Computed values

Ca5Ag6In [Immm]
functional: r2SCAN meta-GGA
EFG tensor eigenvalue Vzz for In: 2.53 ×10²¹ V/m²
asymmetry parameter η of the In EFG tensor: 0.49
abs(CQ) for In: 47.3 MHz
In NQR frequency ν_NQR (highest line): 7.73 MHz

V4GeC2As [P-6m2]
functional: r2SCAN meta-GGA
EFG tensor eigenvalue Vzz for As: -10.6 ×10²¹ V/m²
asymmetry parameter η of the As EFG tensor: 0.00
abs(CQ) for As: 79.6 MHz
As NQR frequency ν_NQR (highest line): 39.8 MHz

Ca3Pt4Si2 [C2/m]
functional: r2SCAN meta-GGA
EFG tensor eigenvalue Vzz for Si: 3.17 ×10²¹ V/m²
asymmetry parameter η of the Si EFG tensor: 0.73

KLiBaZnF6 [F-43m]
functional: r2SCAN meta-GGA
EFG tensor eigenvalue Vzz for K: 0.00 ×10²¹ V/m²
EFG tensor eigenvalue Vzz for Li: 0.00 ×10²¹ V/m²
EFG tensor eigenvalue Vzz for Ba: 0.00 ×10²¹ V/m²
EFG tensor eigenvalue Vzz for Zn: 0.00 ×10²¹ V/m²
EFG tensor eigenvalue Vzz for F: 4.47 ×10²¹ V/m²
asymmetry parameter η of the F EFG tensor: 0.56

Sc3Ni7Zn2 [R-3m]
functional: r2SCAN meta-GGA
EFG tensor eigenvalue Vzz for Zn: -5.70 ×10²¹ V/m²
asymmetry parameter η of the Zn EFG tensor: 0.00
abs(CQ) for Zn: 16.8 MHz
Zn NQR frequency ν_NQR (highest line): 5.05 MHz

CoNi7Si8 [P-1]
functional: r2SCAN meta-GGA
EFG tensor eigenvalue Vzz for Co: 0.86 ×10²¹ V/m²
asymmetry parameter η of the Co EFG tensor: 0.85
abs(CQ) for Co: 8.74 MHz
Co NQR frequency ν_NQR (highest line): 1.73 MHz

K2BaMgBr6 [P2_1/c]
functional: r2SCAN+rVV10
EFG tensor eigenvalue Vzz for K: -1.07 ×10²¹ V/m²
asymmetry parameter η of the K EFG tensor: 0.59
abs(CQ) for K: 1.55 MHz
K NQR frequency ν_NQR (highest line): 0.822 MHz
EFG tensor eigenvalue Vzz for Ba: -1.22 ×10²¹ V/m²
asymmetry parameter η of the Ba EFG tensor: 0.89

C12H6N2S4 [P2_1/c]
functional: r2SCAN+rVV10
EFG tensor eigenvalue Vzz for N: -7.42 ×10²¹ V/m²
asymmetry parameter η of the N EFG tensor: 0.23
abs(CQ) for N: 3.67 MHz
N NQR frequency ν_NQR (highest line): 2.96 MHz

Ni5Cu5Zn2 [C2/m]
functional: r2SCAN meta-GGA
EFG tensor eigenvalue Vzz for Zn: 1.30 ×10²¹ V/m²
asymmetry parameter η of the Zn EFG tensor: 0.74
abs(CQ) for Zn: 3.82 MHz
Zn NQR frequency ν_NQR (highest line): 1.06 MHz

Hf2MoRu [P4/mmm]
functional: r2SCAN meta-GGA
EFG tensor eigenvalue Vzz for Hf: -4.19 ×10²¹ V/m²
asymmetry parameter η of the Hf EFG tensor: 0.84
abs(CQ) for Hf: 341 MHz
Hf NQR frequency ν_NQR (highest line): 67.6 MHz
EFG tensor eigenvalue Vzz for Mo: -2.55 ×10²¹ V/m²
asymmetry parameter η of the Mo EFG tensor: 0.00

Pd3Au2Ga [Cmmm]
functional: r2SCAN meta-GGA
EFG tensor eigenvalue Vzz for Ga: -2.15 ×10²¹ V/m²
asymmetry parameter η of the Ga EFG tensor: 0.39
abs(CQ) for Ga: 8.90 MHz
Ga NQR frequency ν_NQR (highest line): 4.56 MHz

MnAsS [Pmn2_1]
functional: r2SCAN meta-GGA
EFG tensor eigenvalue Vzz for As: 28.9 ×10²¹ V/m²
asymmetry parameter η of the As EFG tensor: 0.04
abs(CQ) for As: 217 MHz
As NQR frequency ν_NQR (highest line): 109 MHz
EFG tensor eigenvalue Vzz for S: 11.9 ×10²¹ V/m²
asymmetry parameter η of the S EFG tensor: 0.22